Computed values

Crystal	Space group	Method	Crystallographic density D$_{x}$ [g/cm³]	Energy above the lowest-energy combination of other phases [meV per atom]	Energy of cohesion [eV/atom]	DOS at E$_{F}$ [per eV per atom]	experimental value
thiospinel CuIr$_{2}$S$_{4}$	Fd$\bar{3}$m	r²SCAN	8.00	-42	4.77	0.56	density = 7.84 g/cm³ (cuproiridisite)